(110)-oriented half-Heusler ZrRhBi surface, top layer ZrRhBi, then ZrRhBi, from the bulk band edges | DFT-r2SCAN | VBM depth below vacuum: 4.2 eV
(010)-oriented Al(OH)2Br·2H2O surface in No. 15, top layer 2 H, then 2 O, from the bulk band edges | DFT-HSE06 | VBM depth below vacuum: 7.5 eV
(01-1)-oriented La5Gd3O12 surface in No. 1, top layer O, then La2GdO3, from the bulk band edges | DFT-HSE06 | VBM depth below vacuum: 5.4 eV
(100)-oriented LaIrO3 surface in No. 62, top layer 2 O, then La, from the bulk band edges | DFT-HSE06 | VBM depth below vacuum: 4.3 eV
(001)-oriented MgZr2O5 surface in No. 63, top layer half a layer of MgO, then O, from the bulk band edges | DFT-HSE06 | VBM depth below vacuum: 7.1 eV
(101)-oriented Cd2OS surface in No. 122, top layer half a layer of Cd, then S, from the bulk band edges | DFT-r2SCAN | VBM depth below vacuum: 6.1 eV
(10-12)-oriented Sr2CaO3 surface in No. 164, top layer Sr2CaO3, then Sr2CaO3, from the bulk band edges | DFT-r2SCAN | VBM depth below vacuum: 4.1 eV
(100)-oriented Sr3Ti2VO9 surface in No. 12, top layer half a layer of O, then SrTi, from the bulk band edges | r2SCAN+U | VBM depth below vacuum: 5.5 eV